Sc4IrPd2 [R-3m]
functional: r2SCAN meta-GGA
interband contribution to ε2 at 0.5 eV: 41
interband contribution to ε2 at 0.75 eV: 49
interband contribution to ε2 at 1 eV: 50
interband contribution to ε2 at 1.25 eV: 28
interband contribution to ε2 at 1.5 eV: 18
interband contribution to ε2 at 2 eV: 13

AlCuMg [Imma, No. 74]
functional: r2SCAN meta-GGA
interband contribution to ε2 at 0.5 eV: 38
interband contribution to ε2 at 0.75 eV: 58
interband contribution to ε2 at 1 eV: 64
interband contribution to ε2 at 1.25 eV: 50
interband contribution to ε2 at 1.5 eV: 51
interband contribution to ε2 at 2 eV: 32

HfMnTa [Imma, No. 74]
functional: r2SCAN meta-GGA
interband contribution to ε2 at 0.5 eV: 44
interband contribution to ε2 at 0.75 eV: 41
interband contribution to ε2 at 1 eV: 40
interband contribution to ε2 at 1.25 eV: 35
interband contribution to ε2 at 1.5 eV: 30
interband contribution to ε2 at 2 eV: 31

CuMg3Pt12 [P4/mmm, No. 123]
functional: r2SCAN meta-GGA
interband contribution to ε2 at 3 eV: 12
interband contribution to ε2 at 5 eV: 4.7

Au3Sn2Bi2 [C2/m]
functional: r²SCAN+rVV10
interband contribution to ε2 at 3 eV: 10
interband contribution to ε2 at 5 eV: 5.4

ordered Sn0.75Ge0.25 [P-4m2, No. 115]
functional: r2SCAN meta-GGA
interband contribution to ε2 at 0.5 eV: 5.0
interband contribution to ε2 at 0.75 eV: 7.7
interband contribution to ε2 at 1 eV: 12
interband contribution to ε2 at 1.25 eV: 18
interband contribution to ε2 at 1.5 eV: 16
interband contribution to ε2 at 2 eV: 14

CaYZnAl [P4mm]
functional: r2SCAN meta-GGA
interband contribution to ε2 at 0.5 eV: 73
interband contribution to ε2 at 0.75 eV: 29
interband contribution to ε2 at 1 eV: 18
interband contribution to ε2 at 1.25 eV: 17
interband contribution to ε2 at 1.5 eV: 19
interband contribution to ε2 at 2 eV: 21

PdPtY2 [Pmn2_1, No. 31]
functional: r2SCAN meta-GGA
interband contribution to ε2 at 0.5 eV: 45
interband contribution to ε2 at 0.75 eV: 47
interband contribution to ε2 at 1 eV: 37
interband contribution to ε2 at 1.25 eV: 25
interband contribution to ε2 at 1.5 eV: 17
interband contribution to ε2 at 2 eV: 14